With PET-OMAD-S+D3(BJ) (machine-learned potential), we obtain for rhombohedral Bi3AlSe6 (R3m) a ΔEf of -0.45 eV per atom.
Calculations on MgAu2SiTe4 (I-42m) with PET-OMat-S (machine-learned potential) yield a ΔEf of -0.23 eV per atom.
Calculations on trigonal VTa3Nb2C6 (P3m1) with DFT (r2SCAN) yield a ΔEf of -0.68 eV per atom.
Calculations on cubic LiMgZrAu (F-43m) with PET-MAD-S 1.6 (machine-learned potential) yield a ΔEf of -0.42 eV per atom.